Simulation summary

Ba3Ga2ZrO8(11-22) surface (space group P-3m1) (outermost layer Ga, subsurface BaO) was studied in r2SCAN, where its bulk CBM minus lowest unoccupied surface-state energy equals 1.02 eV and its mean tensile surface stress (τ11 + τ22)/2 equals 0.3 N/m. Within r2SCAN, Co2Si-type Sr2Ge(100) surface (outermost layer Sr, subsurface Sr) is found to have a bulk CBM minus lowest unoccupied surface-state energy of 0.45 eV and a mean tensile surface stress (τ11 + τ22)/2 of 0.7 N/m. The (110) surface of Y3ScO6 (space group Cmc21) (ending in O over YO) was studied in r2SCAN, where its bulk CBM minus lowest unoccupied surface-state energy equals 0.27 eV and its mean tensile surface stress (τ11 + τ22)/2 equals -0.4 N/m. Within r2SCAN+U, CaLaCrWO6(010) surface (space group Pc) (outermost layer 2 O, subsurface Ca) is found to have a bulk CBM minus lowest unoccupied surface-state energy of 0.10 eV and a mean tensile surface stress (τ11 + τ22)/2 of 0.7 N/m. Within r2SCAN+U, the (101) surface of K2MnF4 (space group I4/mmm) (ending in half a plane of F over K) is found to have a bulk CBM minus lowest unoccupied surface-state energy of 0.33 eV and a mean tensile surface stress (τ11 + τ22)/2 of -0.1 N/m. Within r2SCAN+rVV10, wurtzite AlSb(10-10) surface (outermost layer AlSb, subsurface AlSb) is found to have a bulk CBM minus lowest unoccupied surface-state energy of 0.21 eV and a mean tensile surface stress (τ11 + τ22)/2 of 0.5 N/m. The (001) surface of Ca2CoTeO6 (space group P21/c) (ending in half a plane of Ca2O2 over 2 O) was studied in r2SCAN+U, where its bulk CBM minus lowest unoccupied surface-state energy equals 0.30 eV and its mean tensile surface stress (τ11 + τ22)/2 equals 1.7 N/m. The (010) surface of gamma-CuMoO4 (space group P-1) (ending in O over O, Cu, MoO and O) was studied in r2SCAN, where its bulk CBM minus lowest unoccupied surface-state energy equals 0.11 eV and its mean tensile surface stress (τ11 + τ22)/2 equals 0.3 N/m. Sr16Cu8O23(010) surface (space group P-1) (outermost layer O (out of SrO), subsurface Cu, Sr (out of SrO), O (out of SrO), O, Sr, O, Sr (out of SrO) and Cu) was studied in r2SCAN, where its bulk CBM minus lowest unoccupied surface-state energy equals 0.10 eV and its mean tensile surface stress (τ11 + τ22)/2 equals 0.0 N/m. AgVOF4(100) surface (space group P21/c) (outermost layer F, subsurface AgO) was studied in r2SCAN, where its bulk CBM minus lowest unoccupied surface-state energy equals 0.15 eV and its mean tensile surface stress (τ11 + τ22)/2 equals 0.7 N/m. Within r2SCAN, KNa2CuO2(110) surface (space group I4mm) (outermost layer a half layer of Na, subsurface KCuO2) is found to have a bulk CBM minus lowest unoccupied surface-state energy of 1.10 eV and a mean tensile surface stress (τ11 + τ22)/2 of 0.2 N/m. breathing pyrochlore CuInCr4S8(110) surface (outermost layer S, subsurface CrS and CuInCr2S4) was studied in r2SCAN, where its bulk CBM minus lowest unoccupied surface-state energy equals 0.36 eV and its mean tensile surface stress (τ11 + τ22)/2 equals 0.1 N/m. The (001) surface of BiAl(BO3)2 (space group C2) (ending in half a plane of Bi over O) was studied in r2SCAN, where its bulk CBM minus lowest unoccupied surface-state energy equals 1.07 eV and its mean tensile surface stress (τ11 + τ22)/2 equals 0.2 N/m. Within r2SCAN, the (113) surface of LaFeAsO (space group P4/nmm) (ending in half a plane of Fe2As2 over La, 2 O, La, Fe2As2 and La) is found to have a bulk CBM minus lowest unoccupied surface-state energy of 0.15 eV and a mean tensile surface stress (τ11 + τ22)/2 of 0.4 N/m. Zr2FePdBi2(101) surface (space group I-42d) (outermost layer a half layer of ZrBi, subsurface Pd) was studied in r2SCAN, where its bulk CBM minus lowest unoccupied surface-state energy equals 0.49 eV and its mean tensile surface stress (τ11 + τ22)/2 equals 1.1 N/m. Within r2SCAN, the (100) surface of CaSi2B2O8 (space group Pnma) (ending in O over 2 B, 2 O and 2 O) is found to have a bulk CBM minus lowest unoccupied surface-state energy of 0.40 eV and a mean tensile surface stress (τ11 + τ22)/2 of 0.6 N/m.